Compound & Space group & Theory & Result \\
\hline
Y4In & C2/m & r2SCAN & mean atomic volume 30.0 Å3/atom \\
monoclinic RbH$_{2}$Cl$_{3}$ & C2/c & r2SCAN & m$_{e}$* (DOS) 0.44 m_0; effective conduction band density of states (300 K) 7.3e+18 cm^-3; spacing of the two lowest CBs 1.16 eV; hole effective mass m$_{h}$* 3.9 m_0; valence-band density-of-states effective mass 7.9 m_0; effective DOS N$_{v}$ (T = 300 K) 5.6e+20 cm^-3 \\